Simulation summary

NaAlTe2 (space group I4/mcm) was studied in r²SCAN+rVV10, where its D_calc equals 4.42 g/cm^3, its energy above the convex hull of competing phases equals -5 meV atom⁻¹ and its cohesive energy Ec equals 3.28 eV per atom. Within AMSET without the carriers' screening of phonons (r²SCAN's bands fitted to HSE06's, with spin-orbit coupling), SrPb4Se5 (space group I4/m) (temperature: 600, bands: hse06, carriers: holes, doping: 19) is found to have a hole mobility at 600 K (AMSET) of 19 cm² V⁻¹ s⁻¹, a μh (AMSET, 600 K, second-best axis) of 13 cm² V⁻¹ s⁻¹, a relative contribution of polar optical phonons to hole scattering in the pure crystal at 600 K of 97 %, a 1/τ_POP (holes, pure crystal, 600 K) of 225.0 per ps, a hole mobility at p = 10¹⁹ cm⁻³ and 600 K (AMSET) of 18 cm² V⁻¹ s⁻¹ and an AMSET-predicted p-type electrical conductivity at a carrier density of 10¹⁹ cm⁻³ and T = 600 K of 29 S/cm. Within r²SCAN+rVV10, BaBi2 (space group Cmcm) is found to have a heat of formation of -0.79 eV per atom. LiCu2Sn (space group Fm-3m) was studied in DFT-r2SCAN, where its volume equals 14.6 Å3/atom. Sc3Pt2AuSnSb2 (space group P3m1) was studied in DFT-r2SCAN, where its theoretical Eg (direct) equals 1.02 eV. Within DFT-HSE06, TlInGa2P4 (space group I-4) is found to have a theoretical Eg (direct) of 1.44 eV, a theoretical band gap in the presence of spin-orbit coupling of 1.40 eV, a D_calc of 5.22 g/cm^3 and an energy above the convex hull of competing phases of 63 meV atom⁻¹. Within DFT-r2SCAN, Cu4Au3 (space group Immm) is found to have a magnetization M of 0.00 μB per atom. Within HSE06+D3, As2Te2S (space group R-3m) is found to have a heat of formation of -0.04 eV per atom.